MACE-MPA-0 (machine-learned potential) predicts that Ta2Cu (P2_1/m, monoclinic) (remark: without LO-TO splitting) has a maximum zone-center phonon frequency (no LO-TO splitting) of 187 cm^-1.

LAK gives LiAgZnBr4 (I-4) (remark: doubtful: it includes the strain energy of another functional's geometry) an enthalpy of formation of -1.27 eV per atom.

DFT (PBEsol) gives PbGe5Si2 (P3m1) an enthalpy of formation of 0.14 eV per atom.

PET-MAD-S 1.6 (machine-learned potential) predicts that Zn2GaPN4 (I-4, tetragonal) ((001) in-plane biaxial strain of +1%) has a lowest zone-center optical phonon frequency (negative if imaginary) of 176.0 cm^-1.